Relaxed structures from a DFT study of interstitial F at the metastable form of the coincidence interface of C54 TiSi2(001) with N-terminated TiN(111)

They can include metastable forms and reference structures, such as a clean host or a free molecule. Learned potentials proposed many of the starting structures, and made any amorphous part.

A slab (FN76Si80Ti97, net moment 1.5 μB), relaxed in r2SCAN with the first 59 atoms held:
254
Lattice="11.873 4.1324 0 2.3153 12.3972 0 0 0 33.23" pbc="T T F"
Ti 6.681 12.847 12.448
Ti 1.513 0.639 12.522
Ti 5.979 2.877 12.541
Ti 7.616 5.262 12.514
Ti 4.733 5.464 12.549
Ti 12.098 7.407 12.549
Ti 9.21 7.651 12.517
Ti 6.356 7.856 12.505
Ti 3.435 8.077 12.505
Ti 7.928 10.238 12.548
Ti 5.11 10.427 12.481
Ti 3.102 3.053 12.57
Ti 10.534 5.026 12.566
Ti 1.791 5.681 12.616
Ti 10.799 10.035 12.579
Ti 2.23 10.663 12.608
Ti 12.423 12.433 12.615
Ti 9.538 12.677 12.582
Ti 11.206 15.053 12.567
N 4.486 2.087 13.59
N 1.609 2.26 13.645
N 10.602 6.675 13.614
N 7.726 6.929 13.596
N 1.984 7.333 13.628
N 6.113 4.529 13.705
N 6.452 9.472 13.668
N 5.291 12.108 13.702
N 9.004 4.4 13.827
N 9.258 9.31 13.815
N 3.703 9.65 13.781
N 10.833 11.763 13.75
N 7.948 11.984 13.769
N 2.391 12.278 13.806
N 9.711 14.342 13.759
N 12.093 9.033 13.856
N 12.606 14.183 13.867
N 3.217 4.712 14.22
N 4.814 7.095 14.188
Si 4.128 8.533 15.147
Ti 4.155 11.219 15.131
Si 6.618 12.36 15.052
Ti 9.077 11.016 15.167
Si 8.97 5.514 15.3
Ti 6.744 7.011 15.324
Ti 11.276 15.274 15.314
Si 1.839 1.852 15.378
Ti 4.311 2.91 15.352
Si 6.627 4.293 15.409
Si 4.253 5.746 15.351
Ti 11.431 7.12 15.373
Si 9.136 8.355 15.383
Si 6.536 9.832 15.397
Si 11.361 12.067 15.446
Si 13.204 13.62 15.448
Si 9.004 14.188 15.393
Si 11.645 4.557 15.455
Ti 1.834 7.019 15.526
Si 11.561 9.672 15.485
Si 1.997 4.238 15.583
F 6.578 11.187 3.754
Ti 6.571 11.188 5.52
N 6.455 9.503 6.345
N 8.088 11.922 6.348
N 5.174 12.143 6.338
N 4.493 2.135 6.508
N 1.63 2.333 6.534
N 8.991 4.294 6.538
N 6.103 4.524 6.535
N 3.23 4.747 6.545
N 10.612 6.693 6.534
N 7.723 6.934 6.525
N 4.837 7.153 6.534
N 9.343 9.302 6.514
N 3.563 9.732 6.512
N 2.331 12.334 6.534
N 12.562 14.076 6.548
N 9.671 14.29 6.54
N 1.941 7.347 6.557
N 12.217 9.084 6.552
N 10.928 11.682 6.553
Ti 3.018 1.335 7.293
Ti 9.096 5.973 7.347
Ti 6.218 6.204 7.348
Ti 7.802 8.639 7.295
Ti 4.995 8.857 7.297
Ti 9.369 10.977 7.308
Ti 3.764 11.398 7.294
Ti 8.143 13.521 7.3
Ti 7.476 3.567 7.355
Ti 4.603 3.798 7.366
Ti 1.732 4 7.368
Ti 11.996 5.737 7.356
Ti 3.337 6.421 7.371
Ti 10.716 8.352 7.369
Ti 2.067 9.01 7.385
Ti 12.31 10.748 7.391
Ti 11.049 13.35 7.374
Ti 12.693 15.747 7.36
N 6.338 7.866 8.844
N 1.513 0.662 8.85
N 5.996 2.86 8.884
N 3.108 3.087 8.891
N 10.5 5.018 8.889
N 7.623 5.243 8.882
N 4.721 5.468 8.897
N 1.838 5.677 8.913
N 12.108 7.42 8.888
N 9.232 7.632 8.89
N 3.442 8.063 8.896
N 10.84 10.024 8.921
N 8.001 10.219 8.911
N 5.027 10.443 8.899
N 2.181 10.667 8.9
N 12.437 12.416 8.915
N 9.557 12.629 8.867
N 6.697 12.912 8.906
N 11.191 15.025 8.903
Ti 8.053 11.904 9.944
Ti 5.205 12.109 9.923
Ti 4.493 2.168 10.02
Ti 1.614 2.346 10.041
Ti 8.999 4.295 10.034
Ti 10.616 6.676 10.038
Ti 7.717 6.901 10.024
Ti 4.827 7.126 10.023
Ti 9.348 9.29 10.03
Ti 6.454 9.538 9.954
Ti 3.558 9.718 10.036
Ti 9.685 14.318 10.034
Ti 6.112 4.53 10.072
Ti 3.228 4.748 10.072
Ti 1.95 7.323 10.101
Ti 12.226 9.087 10.067
Ti 10.952 11.691 10.091
Ti 2.315 12.321 10.06
Ti 12.572 14.075 10.072
N 6.577 11.178 11.214
N 2.993 1.407 11.259
N 7.502 3.575 11.298
N 4.601 3.812 11.315
N 1.731 4.011 11.322
N 12.007 5.734 11.288
N 9.12 5.967 11.293
N 6.207 6.185 11.29
N 3.332 6.395 11.329
N 10.723 8.372 11.306
N 7.822 8.579 11.265
N 4.965 8.778 11.252
N 2.062 9.005 11.335
N 9.428 10.985 11.322
N 3.711 11.387 11.293
N 11.056 13.372 11.33
N 8.192 13.59 11.263
N 12.707 15.745 11.327
N 12.318 10.752 11.354
Ti 3.024 9.06 17.382
Ti 7.815 9.076 17.433
Si 7.788 11.819 17.414
Ti 10.168 13.205 17.436
Ti 5.476 13.252 17.37
Ti 5.464 4.987 17.495
Ti 10.214 4.958 17.458
Si 5.426 7.712 17.491
Si 10.204 10.437 17.532
Si 5.45 10.574 17.468
Si 3.004 11.78 17.457
Si 12.568 14.673 17.521
Si 5.506 2.248 17.585
Si 0.788 2.279 17.61
Si 7.788 3.542 17.55
Si 3.119 3.59 17.601
Si 3.149 6.328 17.568
Si 7.91 6.378 17.554
Si 10.187 7.67 17.575
Ti 12.629 9.092 17.646
Si 12.51 11.764 17.693
Ti 0.723 0.796 19.625
Si 3.137 2.185 19.648
Si 10.156 3.593 19.63
Si 10.239 6.338 19.645
Si 3.043 7.727 19.627
Si 7.808 7.709 19.637
Ti 5.452 9.113 19.598
Si 3.118 10.463 19.577
Si 7.85 10.497 19.577
Si 10.155 11.82 19.626
Si 5.392 11.857 19.574
Ti 7.795 13.207 19.65
Si 0.701 3.548 19.732
Si 5.447 3.556 19.692
Ti 3.111 4.967 19.718
Ti 7.834 4.955 19.677
Si 5.515 6.379 19.651
Ti 10.212 9.085 19.69
Ti 12.556 13.247 19.681
Si 10.203 14.599 19.662
Si 12.613 10.482 19.754
Si 4.22 9.767 21.722
Ti 6.603 11.154 21.715
Si 4.274 12.544 21.738
Ti 13.75 15.284 21.678
Si 4.265 1.499 21.83
Ti 1.927 2.879 21.819
Ti 6.696 2.91 21.845
Si 9.091 4.287 21.778
Si 6.591 5.612 21.831
Si 1.876 5.651 21.838
Si 11.4 5.68 21.752
Ti 4.243 7.008 21.767
Ti 9.037 7.046 21.773
Si 1.909 8.397 21.82
Si 6.667 8.432 21.764
Si 8.957 9.794 21.772
Ti 11.355 11.164 21.827
Si 9.037 12.546 21.78
Si 11.33 13.863 21.836
Si 4.322 4.249 21.877
Si 11.4 8.456 21.86
Si 11.439 4.247 23.729
Si 4.413 8.395 23.821
Si 13.659 14.011 23.819
Si 1.74 4.318 23.897
Si 9.094 5.606 23.933
Si 4.372 5.666 23.899
Ti 6.692 7.038 23.94
Si 8.816 8.511 23.879
Si 6.627 9.782 23.949
Ti 4.227 11.156 23.889
Si 6.593 12.442 23.888
Si 8.698 13.77 23.892
Ti 11.38 15.289 23.937
Si 1.79 1.366 23.979
Ti 1.979 7.039 24.025
Ti 11.334 7.091 23.977
Si 11.573 9.79 23.995
Ti 8.999 11.137 23.953
Si 11.599 12.452 24.013
Ti 4.14 2.897 24.096
Si 6.886 4.475 24.112
Si 3.226 9.298 25.689
Si 10.063 9.31 25.716
Si 10.034 12.885 25.669
Si 2.91 5.071 25.823
Si 1.563 2.773 25.945
Ti 10.938 5.189 25.886
Si 9.177 7.059 25.894
Ti 6.613 2.776 25.973
Si 5.599 10.528 26.014
Ti 5.579 13.204 25.997
Ti 12.412 13.951 25.998
Ti 5.499 5.235 26.092
Si 5.389 7.976 26.054
Si 8.781 3.962 26.36
Si 4.177 3.12 26.733
